Computed values

| Compound | Space group | System | Functional | Remark | Lattice thermal conductivity along the b axis at room temperature (BTE, r2SCAN+U) with the atomic mass of one element modified [W m-1 K-1] | Lattice thermal conductivity along the c axis at room temperature (BTE, r2SCAN+U, one element's mass altered) [W m-1 K-1] |
|---|---|---|---|---|---|---|
| Mo2MgO4 | Fd-3m | temperature: 300, mass of: Mo, mass: 27.0 | Boltzmann equation in r2SCAN+U, with Mo's mass set to 27 | without scattering by spins | 39.82 | 39.82 |
| Ni2LiO4 | Imma | temperature: 300, mass of: Li, mass: 23.0 | Boltzmann equation in r2SCAN+U, with Li's mass set to 23 | without scattering by spins | 28.08 | 22.30 |